Computed values

r²SCANh predicts that Zr₃TiO₈ (P1) has an electronic permittivity of 4.86, a lowest optical vibration at Γ of 106 cm⁻¹ and a highest vibration at Γ, with the longitudinal shift of 828 cm⁻¹. r2SCAN gives Y₃AlS₆ (Pnnm) a shear modulus of 48 GPa and a Young's modulus of 123 GPa.